DFT results

[r2SCAN] Y6RhS5 [C2/m, no. 12]: bulk resistivity at room temperature = 102 μΩ cm
[r2SCAN] LuHf5Si4 [Amm2, no. 38]: bulk resistivity at room temperature = 52 μΩ cm
[PBEsol] KCa3Pd8 [R3m, no. 160]: bulk resistivity at room temperature = 20 μΩ cm
[PBEsol] Zr4RhSi [I422]: bulk resistivity at room temperature = 97 μΩ cm